DFT results

Calculations on Ca$_{3}$Ni$_{4}$Ga$_{4}$ in I$\bar{4}$3m with r²SCAN yield a maximum phonon energy of 37 meV. Calculations on TiCuGe in Pnma with r²SCAN yield a maximum phonon energy of 36 meV.